Simulation summary

We ran r²SCAN on TiMoRe2 (space group Fm-3m) and found that its calculated E_g is 0.00 eV.
We ran optB86b-vdW on SbSe (space group P-3m1) and found that its magnetic moment is 0.00 μB per atom.
We ran r²SCAN on CaAg4Al2 (space group I4/mmm) and found that its compression modulus is 87 GPa.
When V2InC (space group P6_3/mmc) is calculated with r²SCAN, the shear modulus μ is 112 GPa and the tensile modulus is 274 GPa.
We ran a test of r2SCAN's magnetic order (no splitting calculated) on Mn3Ga2O8 (space group C2/m) (remark: not an altermagnet) and found that its average altermagnetic splitting ⟨ΔE⟩ from HSE06 is 0.000 eV.
We ran HSE on RbKS (space group F-43m) and found that its calculated E_g is 3.13 eV.
We ran r²SCAN on Tc3Co (space group P6_3/mmc) and found that its magnetisation μ_0M computed with the r²SCAN functional is 0.12 T.
When Gd5Y3O12 (space group I2_12_12_1) is calculated with r²SCAN, the ΔH_f is -3.78 eV/atom.
We ran HSE on Ca3Mo2O7 (space group Cmc2_1) and found that its calculated E_g^dir is 1.69 eV, its ρ_calc is 4.67 g/cm^3 and its energy relative to competing phases is 34 meV/atom.
We ran HSE on Ti3SnO8 (space group P2) and found that its calculated E_g is 4.01 eV.
When HoMn2Al2C (space group P4/mmm) is calculated with r²SCAN, the ρ_calc is 6.65 g/cm^3, the energy relative to competing phases is 111 meV/atom and the DOS(E_F) is 0.32 per eV per atom.
We ran r²SCAN on Hf4GaN2 (space group P6_3/mmc) and found that its ρ_calc is 12.46 g/cm^3, its energy relative to competing phases is 70 meV/atom, its energy of cohesion is 6.69 eV/atom and its DOS(E_F) is 0.47 per eV per atom.
When Zr2NbH6 (space group Immm) is calculated with r²SCAN, the compression modulus is 152 GPa.
We ran HSE on Eu2MgH6 (space group P-3m1) and found that its atomic volume is 11.6 Å^3/atom.
When AuAsS (space group Pca2_1) is calculated with G0W0 with spin-orbit coupling, the calculated E_g is 0.74 eV.
When BaBS3 (space group P1) is calculated with derived from diffusion Monte Carlo on cohesion (with LDA's fixed nodes) and from the RPA on formation and cohesion (on r2SCAN's orbitals), the RPA underestimation of the cohesive energy is 0.22 eV/atom.